Simulation summary

PW6B95-D3(BJ)//ωB97X-D3(BJ) run on gaseous Rh(CH3O)3F3 (remark: the doublet is spin-contaminated, so the true gap may be twice this) finished: doublet–quartet energy difference E(doublet) − E(quartet) = 8.6 kJ mol⁻¹